{"formula": "orthorhombic Zr₂Co₂Zn", "sg": "Immm, #71", "xc": "r2SCAN meta-GGA", "bulk elastic modulus [GPa]": 141}
{"formula": "orthorhombic TbErAg₂Se₄", "sg": "Cmm2, #35", "xc": "r2SCAN meta-GGA", "hole effective mass along [001] [m_0]": 0.57, "hole eff. mass (a direction) [m_0]": 0.59, "hole effective mass along the b axis [m_0]": 0.59}
{"formula": "AgPdO(AsO4)", "sg": "C2/c", "xc": "r2SCAN meta-GGA", "absorption cross section per unit volume of a small sphere in water from 400 to 700 nm [μm²/μm³]": 18, "absorption cross section per unit volume of a small sphere in water from 700 to 1350 nm [μm²/μm³]": 7.9}
{"formula": "La3Ni8Ga", "sg": "R3m", "xc": "r2SCAN meta-GGA", "spectral reflectance R(λ) at 450 nm [%]": 54, "spectral reflectance R(λ) at 550 nm [%]": 55, "spectral reflectance R(λ) at 633 nm [%]": 56, "spectral reflectance R(λ) at 650 nm [%]": 56}